Within HSE06, the Mn-Rh compound MnRh₇ (Fm3̄m, cubic) (remark: doubtful: it includes the strain energy of another functional's geometry) is found to have a formation energy per atom of -0.16 eV/atom.
yttrium monotelluride (YTe) (P6₃/mmc, hexagonal) was studied in PET-OMAD-S (machine-learned potential), where its formation energy per atom equals -1.42 eV/atom.
BiLu₄SbS₄ (P4/mmm, tetragonal) was studied in HSE06 (remark: doubtful: it includes the strain energy of another functional's geometry), where its formation energy per atom equals -1.31 eV/atom.
Within SevenNet-0 (machine-learned potential), manganese tantalum sulfide (Mn₂TaS₄) (C2/m, monoclinic) is found to have a formation energy per atom of -0.71 eV/atom.